DFT results

formula, case, functional, remark, result
single gas-phase pair of neutral He and Ca atoms, "state: lowest found, energy reference: free atoms", scalar-relativistic Hartree-Fock, not checked against measurements, interaction energy ΔE_int at 1.2 Å 9.685 eV; interaction energy ΔE_int at 1.3 Å 6.776 eV; interaction energy ΔE_int at 1.4 Å 4.763 eV; interaction energy ΔE_int at 1.5 Å 3.390 eV; interaction energy ΔE_int at 1.6 Å 2.462 eV; interaction energy ΔE_int at 1.8 Å 1.417 eV
single gas-phase pair of neutral Cr and Co atoms, "state: lowest found, energy reference: free atoms", scalar-relativistic Hartree-Fock, not checked against measurements, interaction energy ΔE_int at 1.8 Å 4.651 eV; interaction energy ΔE_int at 2 Å 2.568 eV
single gas-phase pair of neutral Li and Sb atoms, "state: lowest found, energy reference: free atoms", scalar-relativistic ωB97M-V, not checked against measurements, interaction energy ΔE_int at 0.35 Å 893.5 eV; interaction energy ΔE_int at 0.4 Å 637.1 eV; interaction energy ΔE_int at 0.45 Å 470.5 eV; interaction energy ΔE_int at 0.5 Å 357.8 eV; interaction energy ΔE_int at 0.6 Å 217.3 eV; interaction energy ΔE_int at 0.7 Å 133.9 eV
single gas-phase pair of neutral Cu and Br atoms, "state: lowest found, energy reference: free atoms", scalar-relativistic ωB97M-V, not checked against measurements, interaction energy ΔE_int at 1.2 Å 37.39 eV; interaction energy ΔE_int at 1.3 Å 22.38 eV; interaction energy ΔE_int at 1.4 Å 12.72 eV; interaction energy ΔE_int at 1.5 Å 6.463 eV; interaction energy ΔE_int at 1.6 Å 2.424 eV; interaction energy ΔE_int at 1.8 Å -1.733 eV
an isolated pair of neutral As and Xe atoms, "lowest electronic state found, relative to the separate atoms", scalar-relativistic MP2, not checked against measurements, interaction energy ΔE_int at 0.8 Å 534.3 eV; interaction energy ΔE_int at 0.9 Å 332.0 eV; interaction energy ΔE_int at 1 Å 214.4 eV; interaction energy ΔE_int at 1.1 Å 143.5 eV; interaction energy ΔE_int at 1.2 Å 98.29 eV; interaction energy ΔE_int at 1.3 Å 68.09 eV
single gas-phase pair of neutral Si and Ni atoms, "state: lowest found, energy reference: free atoms", scalar-relativistic LDA, not checked against measurements, interaction energy ΔE_int at 1.8 Å -4.461 eV
single gas-phase pair of neutral S and La atoms, "state: lowest found, energy reference: free atoms", scalar-relativistic CCSD(T), not checked against measurements, interaction energy ΔE_int at 0.9 Å 240.6 eV; interaction energy ΔE_int at 1 Å 164.0 eV; interaction energy ΔE_int at 1.1 Å 111.8 eV; interaction energy ΔE_int at 1.2 Å 74.69 eV; interaction energy ΔE_int at 1.3 Å 49.11 eV; interaction energy ΔE_int at 1.4 Å 31.41 eV
single gas-phase pair of neutral Ag and Ta atoms, "state: lowest found, energy reference: free atoms", scalar-relativistic Hartree-Fock, not checked against measurements, interaction energy ΔE_int at 0.9 Å 401.9 eV; interaction energy ΔE_int at 1 Å 246.0 eV
an isolated pair of neutral Na and V atoms, "lowest electronic state found, relative to the separate atoms", scalar-relativistic MP2, not checked against measurements, interaction energy ΔE_int at 1 Å 57.58 eV; interaction energy ΔE_int at 1.1 Å 37.24 eV; interaction energy ΔE_int at 1.2 Å 23.94 eV; interaction energy ΔE_int at 1.3 Å 15.51 eV; interaction energy ΔE_int at 1.4 Å 10.24 eV; interaction energy ΔE_int at 1.5 Å 6.936 eV
single gas-phase pair of neutral Na and Ti atoms, "state: lowest found, energy reference: free atoms", scalar-relativistic r2SCAN, not checked against measurements; r2SCAN's free Ti atom has a configuration that isn't the lowest in CCSD(T), interaction energy ΔE_int at 0.7 Å 190.8 eV; interaction energy ΔE_int at 0.8 Å 125.8 eV; interaction energy ΔE_int at 0.9 Å 86.40 eV; interaction energy ΔE_int at 1 Å 59.05 eV; interaction energy ΔE_int at 1.1 Å 39.50 eV; interaction energy ΔE_int at 1.2 Å 26.25 eV
an isolated pair of neutral Fe and Ta atoms, "lowest electronic state found, relative to the separate atoms", scalar-relativistic ωB97M-V, not checked against measurements, interaction energy ΔE_int at 0.7 Å 674.7 eV; interaction energy ΔE_int at 0.8 Å 371.5 eV; interaction energy ΔE_int at 0.9 Å 210.1 eV
single gas-phase pair of neutral Al and Rh atoms, "state: lowest found, energy reference: free atoms", scalar-relativistic CCSD(T), not checked against measurements, interaction energy ΔE_int at 1.8 Å -1.703 eV; interaction energy ΔE_int at 2 Å -2.956 eV
single gas-phase pair of neutral Ti and Rh atoms, "state: lowest found, energy reference: free atoms", scalar-relativistic LDA, not checked against measurements, interaction energy ΔE_int at 1.2 Å 30.17 eV; interaction energy ΔE_int at 1.3 Å 14.25 eV; interaction energy ΔE_int at 1.4 Å 4.522 eV; interaction energy ΔE_int at 1.5 Å -1.211 eV; interaction energy ΔE_int at 1.6 Å -4.447 eV; interaction energy ΔE_int at 1.8 Å -6.929 eV
single gas-phase pair of neutral Cd and Ir atoms, "state: lowest found, energy reference: free atoms", scalar-relativistic PBE0, "not checked against measurements; lacks spin-orbit coupling, which matters here", interaction energy ΔE_int at 1.8 Å 8.373 eV; interaction energy ΔE_int at 2 Å 2.600 eV; interaction energy ΔE_int at 2.2 Å 0.254 eV; interaction energy ΔE_int at 2.4 Å -0.720 eV
single gas-phase pair of neutral Br and Cs atoms, "state: lowest found, energy reference: free atoms", scalar-relativistic LDA, not checked against measurements, interaction energy ΔE_int at 0.7 Å 945.0 eV; interaction energy ΔE_int at 0.8 Å 574.5 eV; interaction energy ΔE_int at 0.9 Å 363.8 eV; interaction energy ΔE_int at 1 Å 240.9 eV; interaction energy ΔE_int at 1.1 Å 164.4 eV; interaction energy ΔE_int at 1.2 Å 114.0 eV
single gas-phase pair of neutral Ne and Ti atoms, "state: lowest found, energy reference: free atoms", scalar-relativistic Hartree-Fock, not checked against measurements, interaction energy ΔE_int at 2.6 Å 0.385 eV; interaction energy ΔE_int at 2.8 Å 0.275 eV